First-principles data

[rev-vdW-DF2] CH2CHCCH2/Ir(211): net Bader charge of the adsorbate = -0.25 e, Δφ on adsorption at 1.09 nm² per adsorbate = -0.56 eV, top harmonic vibrational frequency of the adsorbed species = 3113 cm^-1
[rev-vdW-DF2] SiCH3 adsorbed on Ru(0001): net Bader charge of the adsorbate = 0.54 e, Δφ on adsorption at 1.02 nm² per adsorbate = -0.49 eV, top harmonic vibrational frequency of the adsorbed species = 3030 cm^-1